Simulation summary

According to PBE+D3(BJ), AlNbN<sub>2</sub>Br<sub>2</sub> (space group No. 6) has a calculated band gap of 1.04 eV. According to HSE06, SnSi<sub>3</sub>Ge<sub>4</sub> (space group No. 8) (Cm order with 33% unlike pairs) has a calculated band gap of 0.59 eV. At the PBE level, SnP (space group I4mm) shows a volume of 22.6 Å³ per atom. According to PET-OMat-S (machine-learned potential), In<sub>2</sub>YAlN<sub>4</sub> (space group No. 6) has a bulk modulus of 126 GPa. According to HSE06@PBE, Pb<sub>3</sub>HfZr<sub>2</sub>O<sub>9</sub> (space group No. 156) (+1.5% biaxial strain in the (0001) plane) has a calculated smallest direct gap of 4.077 eV. At the r²SCAN level, ε-hafnium dihydride (remark: without LO-TO splitting) shows a top optical phonon of 1412 cm⁻¹. At the LAK level, NaCuVO<sub>4</sub> (space group No. 63) (remark: doubtful: it includes the strain energy of another functional's geometry) shows an energy of formation of -2.10 eV per atom. According to LAK, Ta3NbC4 (space group Cmmm) (+3% uniaxial strain along [001]) has a calculated band gap of 0.00 eV.